Simulation summary

[r2SCAN meta-GGA] Cu4F12Li3 (Im-3): intensity reflection coefficient at 450 nm = 2 %, intensity reflection coefficient at 550 nm = 4 %, intensity reflection coefficient at 633 nm = 1 %, intensity reflection coefficient at 650 nm = 0.0 %
[r2SCAN meta-GGA] Ba3Ga4Pd2 (P-6m2): intensity reflection coefficient at 450 nm = 38 %, intensity reflection coefficient at 550 nm = 49 %, intensity reflection coefficient at 633 nm = 56 %, intensity reflection coefficient at 650 nm = 58 %
[r2SCAN meta-GGA] LiPaIr (P4/nmm): intensity reflection coefficient at 450 nm = 44 %, intensity reflection coefficient at 550 nm = 44 %, intensity reflection coefficient at 633 nm = 43 %, intensity reflection coefficient at 650 nm = 43 %
[r2SCAN meta-GGA] Ca2Cu2Ga (C2/c): intensity reflection coefficient at 450 nm = 61 %, intensity reflection coefficient at 550 nm = 65 %, intensity reflection coefficient at 633 nm = 67 %, intensity reflection coefficient at 650 nm = 68 %